First-principles data

Formula; Space group; Functional; Remark; Result
orthorhombic Fe-Co-Ni compound Fe2CoNi; Pmma, #51; PBEsol; -; magnetic moment 1.73 μB per atom
KTlIn2C2; P-6m2; PET-MAD-S 1.6 (machine-learned potential); without LO-TO splitting; highest zone-center phonon 505 cm⁻¹